According to hybrid DFT (HSE06), Tc on the Ti site in antiferrodistortive SrTiO3 (charge -1, spin 1, about C2h symmetry, nucleus: Ti with 6 O at 1.92 to 1.99 Å, 3.9 Å from the atom with the most spin, mean of 2 alike) (remark: not checked against measurements; some of the distortion may be the host's own; the sign means little, as η is near 1) has a ⁴⁷Ti quadrupolar coupling constant of 2.60 MHz and an EFG asymmetry parameter η of 0.93.